Crystal & Symmetry & Theory & Remark & Result \\
\hline
langasite-type CNGS & - & DFT-HSE06 & - & volume 12.4 Å³/atom \\
CaLaFeVO$_{6}$ & #7 & DFT-r2SCAN & the magnetic order is undecided & net moment 0.40 μB/atom \\
Be2SnGeP4 & I-4 & a fit to the RPA's screening (on r2SCAN's bands) & - & inverse range of the screening 1.26 Å⁻¹ \\
Au$_{2}$TeS$_{2}$ (112) & #12 & r2SCAN+rVV10 & perhaps lowered by a distortion & surface energy 0.26 J/m2 \\
SmBiO$_{4}$ & #88 & DFT-HSE06 & 4f moments left out & net moment 0.00 μB/atom \\
double perovskite strontium aluminum tantalate & - & DFT-r2SCAN & - & lattice thermal conductivity in r2SCAN at 300 K in the best direction 9.20 W/(m K) \\
Tl$_{3}$Pb$_{4}$Bi & #53 & r2SCAN+rVV10 & - & net moment 0.00 μB/atom \\
Ti$_{2}$V$_{2}$C$_{3}$ & #15 & phonons alone in r2SCAN, at 300 K & - & mean free path of electrons at 300 K in r2SCAN 5.5 nm \\